With PBEsol ΔSCF on r2SCAN geometries, we obtain for a Pt atom (bonded to 1 N at 2.04 Å and 7 Pt at 2.66 to 2.96 Å; bonded to the added N; in the electrode's outer plane) at interstitial N (1.2 Å outside the electrode's outer plane) in a stack of monoclinic HfO2(010) between Pt(111) electrodes (remark: atoms' shifts narrowly missed their lab check; one small model of the interface) a Pt 4f core-level shift relative to the mean binding energy inside the defect-free electrode of 0.54 eV, a platinum 4f chemical shift excluding final-state screening, referred to the average photoemission line inside the electrode when the defect is not present of 0.33 eV and a final-state contribution to the Pt 4f core-level shift relative to the mean line inside the electrode without the defect of 0.21 eV.

With r2SCAN+rVV10, we obtain for a surface O atom (bonded to Hf, and to Hf of the adsorbate; 0.1 Å above the adsorbate-free surface's top heavy atom) beside reacted Hf(NEt2)4 (turned into C16H41HfN4 (with H from the slab, on O)) on OH-terminated m-HfO2(-111) (terminal OH: 2.3 nm⁻², bridging OH: 2.3 nm⁻²) (adsorption density 0.57 nm⁻²) (remark: other products may be lower) a d_O-Hf of 1.94 Å and an interatomic distance of the O-Hf bond (substrate to adsorbate) of 2.01 Å.

With rev-vdW-DF2//r2SCAN+rVV10, we obtain for the ligand transfer F* + Zn(C2H5)2 → C2H5* + ZnF(C2H5), which hands C2H5 to a top La atom (originally bonded to 9 F) on LaF3(0001) facet (periodic surface cell, 1.33 nm² in area) (remark: r2SCAN+rVV10 missed its lab check on barriers; a lower path may exist; the barrier may be largely the molecule's release from another site) a barrier height measured from the adsorbed state of 1.67 eV, a saddle-point energy relative to the separated reactants of 1.15 eV, a transition-state energy relative to the adsorbed products of 0.12 eV and a largest cumulative energy rise from any state to a later one on the reaction and desorption pathway of 2.28 eV.

With PBEsol on r2SCAN geometries, we obtain for Ta at an Mo site in a-Mo2C (average over sites) (remark: not checked against measurements; a learned potential made the glass) an E_sub with μ_Ta and μ_Mo set to the bulk elements of -0.41 eV.

With r2SCAN, we obtain for aluminum phosphide (F-43m) (under [110] uniaxial tensile stress) an E_strain at tensile strain ε = 1% of 0.9 meV/atom, an E_strain at tensile strain ε = 2.5% of 5.3 meV/atom, an E_strain at tensile strain ε = 5% of 20.3 meV/atom, an E_strain at tensile strain ε = 7.5% of 43.7 meV/atom, an E_strain at tensile strain ε = 10% of 74.3 meV/atom and an E_strain at tensile strain ε = 12.5% of 110.9 meV/atom.

Calculations on the reactant complex of the gas-phase protolysis AlCl3 + HBr → AlBrCl2 + HCl (singlet) with ωB97X-D3(BJ) yield a d(Al–Cl) for the bond broken by the reaction of 2.09 Å, a Mayer bond order for the aluminum–chlorine bond that undergoes cleavage in the reaction of 1.21, a d(H–Br) for the bond broken by the reaction of 1.43 Å, a Mayer bond order for the hydrogen–bromine bond that undergoes cleavage in the reaction of 0.95, a separation of the aluminum and bromine atoms between which the reaction forms a bond of 2.62 Å and an Al–Br Mayer BO (bond made in the reaction) of 0.42.

With r2SCAN on HSE06 geometries, we obtain for vanadium (V, which isn't a vacancy) on Ti's site in rutile TiO2 (P42/mnm) (charge -1, spin 1, about D2h symmetry, nucleus: Ti with 6 O at 1.92 to 2.02 Å, 3.54 Å from the atom with the most spin, mean of 4 alike) (remark: not checked against measurements) a nuclear quadrupole coupling constant CQ of ⁴⁷Ti of -13.3 MHz.

With LDA + Kubo-Greenwood on PBEsol geometries, we obtain for random substitution of aluminum by silicon in ruthenium aluminide (Pm-3m) (c = 11.8/100 per lattice site, or 24% relative to Al sites only, static ions, directional average) an electrical resistivity in the T → 0 limit of 4.2 uOhm cm and a ρ_res/c (c = defect concentration) of 0.36 μΩ cm per % of sites.

Calculations on the reaction Rh(Me-amd)(CO)2* → Rh(CO)2* + Me-amd* on Rh(111) precovered with 23.5 B per nm² (1.57 nm² cell, Me-amd: N,N'-dimethylacetamidinate) with harmonic transition-state theory on RPBE//rev-vdW-DF2 (remark: the layer has a lower arrangement that the search missed; the surface itself rearranges; the search may have missed a lower arrangement of the layer; DFT didn't follow the whole path; may be too fast, as any rise to the separated fragments isn't counted) yield a log10 of the reactive sticking probability at 300 °C of -12.0.

With PBEsol ΔSCF on r2SCAN+rVV10 geometries, we obtain for a Si atom (in C4H11O2Si; bonded to H and 2 O, and to O of the surface) of the adsorbed product of the step O-Si(OEt)3* → O-SiH(OEt)2* + MeCH=O (earlier: Si(OEt)4 binds at O-H and loses OEt as EtOH) on OH-terminated α-cristobalite SiO2(101) bearing 4.9 single Si–OH groups per square nanometer (adsorption density 0.61 nm⁻²) (remark: not checked against measurements; the product may have lower forms) a core-level Si 2p3/2 binding-energy shift (relative to Si bonded to 4 O in gaseous Si(OEt)4) of 0.71 eV.

With ωB97X-D3(BJ), we obtain for gaseous Ru(CO)4(py)⁺ (doublet, cation of: tetracarbonyl(pyridine)ruthenium) a distance from the Ru centre to the nearest ligand C atom of 1.934 Å, a longest Ru(center)–C(ligand) distance of 1.988 Å, a r(Ru-N) of 2.143 Å, a minimum bond angle θ(C–Ru–C) of 91 °, a largest angle subtended at Ru by two C atoms of 168 ° and a θ_min(C–Ru–N) of 88 °.

Calculations on Ta on Hf's site next to a vacancy of O in HfZrO4 (Pc) (polar orthorhombic phase, Hf and Zr in alternate (001) planes, charge +3, on the O site with 2 Hf at 2.13 to 2.25 Å and 2 Zr at 2.13 to 2.26 Å, atom: O with 1 Ta at 1.90 Å, 1 Hf at 2.28 Å and 1 Zr at 2.28 Å, 1.9 Å from the defect) with r2SCAN ΔSCF (remark: such values missed their lab check) yield a ΔEB(O 1s) relative to the same site in the perfect lattice of 1.06 eV, an O 1s XPS chemical shift vs. the mean of all oxygen sites in the defect-free crystal of 0.84 eV, an initial-state O 1s binding-energy shift with respect to the corresponding site in the pristine crystal of 1.21 eV and a final-state term of the O 1s CLS (referenced to the equivalent site in the defect-free bulk) of -0.15 eV.